Calculated properties

* Mo at the Σ3 (111)[1-10] symmetric tilt grain boundary (coherent twin) in fcc Ir, substituting for Ir, 5.21 solute atoms per nm²: r²SCAN minimum Mo-Ir internuclear distance 2.70 Å, Bader charge of the Mo solute 1.21 e, expansion normal to the boundary relative to the clean boundary 0.01 Å